| compound | theory | remark | result |
|---|---|---|---|
| KTaO3/SrZrxGe1−xO3 (x = 0.25) heterostructure, strained to SrZr0.25Ge0.75O3 (001) | a dielectric-dependent hybrid + spin-orbit coupling | - | valence-band edge of KTaO3 above that of SrZr0.25Ge0.75O3 -0.175 eV; calculated Eg(KTaO3) 3.871 eV; calculated Eg(SrZr0.25Ge0.75O3) 4.784 eV |
| β-Al1.25Ga0.75O3/β-Al1.5In0.25Ga0.25O3 on β-Al1.25Ga0.75O3(010) | a dielectric-dependent hybrid + spin-orbit coupling | this method failed a lab check: barrier for holes | valence-band edge of β-Al1.25Ga0.75O3 above that of β-Al1.5In0.25Ga0.25O3 0.123 eV |
| Ge0.875Sn0.125/In0.3125Al0.6875P on Ge(110) | HSE06 + spin-orbit coupling | - | valence-band edge of Ge0.875Sn0.125 above that of In0.3125Al0.6875P 1.674 eV; calculated Eg(Ge0.875Sn0.125) 0.266 eV; calculated Eg(In0.3125Al0.6875P) 2.173 eV |
| LaInO3/SrZrO3 heterostructure, strained to LaInO3 (001) | a dielectric-dependent hybrid + spin-orbit coupling | - | valence-band edge of LaInO3 above that of SrZrO3 0.645 eV; calculated Eg(LaInO3) 4.780 eV; calculated Eg(SrZrO3) 5.917 eV |
| AlxGa1−xN (x = 0.1875)/InxGa1−xN (x = 0.0625) heterostructure, strained to GaN (0001) | HSE06 + spin-orbit coupling | this method failed a lab check: barrier for holes | valence-band edge of Al0.1875Ga0.8125N above that of In0.0625Ga0.9375N -0.224 eV |
| In0.0625Al0.875Ga0.0625N/AlxGa1−xN (x = 0.4375) heterostructure, strained to AlN (0001) | HSE06 + spin-orbit coupling | this method failed a lab check: barrier for holes | valence-band edge of In0.0625Al0.875Ga0.0625N above that of Al0.4375Ga0.5625N -0.234 eV |
| β-Al0.5Ga1.5O3/β-Al0.75Ga1.25O3 on β-Ga2O3(−201) | a dielectric-dependent hybrid + spin-orbit coupling | this method failed a lab check: barrier for holes | valence-band edge of β-Al0.5Ga1.5O3 above that of β-Al0.75Ga1.25O3 0.087 eV |
| BaHfxSn1−xO3 (x = 0.5)/BaZrxSn1−xO3 (x = 0.5) heterostructure, strained to BaHf0.5Sn0.5O3 (001) | a dielectric-dependent hybrid + spin-orbit coupling | - | valence-band edge of BaHf0.5Sn0.5O3 above that of BaZr0.5Sn0.5O3 -0.017 eV; calculated Eg(BaHf0.5Sn0.5O3) 6.440 eV; calculated Eg(BaZr0.5Sn0.5O3) 6.492 eV |